DFT results

BaO3 (Aea2) by r²SCAN -> volume per atom 17 Å3/atom
Li4Co3Fe3Sb2O16 (#1) by r2SCAN+U+rVV10 -> volume per atom 10 Å3/atom